{"formula": "magnesium monoxide", "case": "Rh-on-Mg substitution, charge -1, spin 1, about Oh symmetry, nucleus: Mg with 6 O at 1.97 to 2.12 Å, 4.25 Å from the atom with the most spin, mean of 6 alike", "xc": "HSE06", "quadrupole coupling eQVzz/h of ²⁵Mg [MHz]": -6.96, "field-gradient asymmetry η": 0.00, "net spin on the atom (in its Voronoi cell) [electrons]": 0.006, "net s spin on the atom (in its PAW sphere) [electrons]": 0.002, "net p spin on the atom (in its PAW sphere) [electrons]": 0.002, "net d spin on the atom (in its PAW sphere) [electrons]": 0.001}
{"formula": "α-aluminum(III) oxide", "sg": "No. 167", "case": "Mg-on-Al substitution complexed with a Zr-on-Al substitution, charge -1, spin 1/2, about C1 symmetry, nucleus: Mg with 6 O at 1.92 to 2.13 Å, part of the defect, 2.83 Å from the atom with the most spin", "xc": "PBEsol on HSE06 geometries", "quadrupole coupling eQVzz/h of ²⁵Mg [MHz]": -4.23, "net spin on the atom (in its Voronoi cell) [electrons]": 0.005}